{"formula": "amorphous InGaZnO4 of low density (5.24 g/cm³)", "case": "O atom (neighbours Zn at 2.00 Å (which has 4 O), Zn at 2.02 Å (4 O), Zn at 2.08 Å (4 O), In at 2.15 Å (5 O); 2.62 Å from the defect) at interstitial H (charge -1; as H on metal; nearest metals Zn at 1.8 Å, In at 1.9 Å, Zn at 2.7 Å, Ga at 2.7 Å and In at 2.8 Å)", "xc": "LAK on r2SCAN geometries", "remark": "such values missed their lab check; a learned potential made the glass; usually not the lowest form at this charge; includes a lasting rearrangement of the glass", "¹⁷O C_Q [MHz]": -1.20, "electric-field-gradient (EFG) asymmetry η": 0.77}